First-principles data

Calculations on Mn2PdPt in Cmmm with r²SCAN yield a theoretical energy gap of 0.00 eV.